{"formula": "OH-terminated amorphous Al₂O₃ (7.2 OH nm⁻²)", "case": "surface Al atom (bonded to 5 O, and to O of the adsorbate; 2.0 Å below the adsorbate-free surface's top heavy atom) beside intact adsorbed BuOH, at a coverage of 0.90/nm²", "xc": "r²SCAN+rVV10", "remark": "one small patch, and a learned potential made the glass; the surface is metastable, as it has a lower form", "distance from Al to its nearest bonded O neighbour [Å]": 1.83, "largest bonded Al–O distance [Å]": 2.08, "d(Al–O_ads) [Å]": 1.99}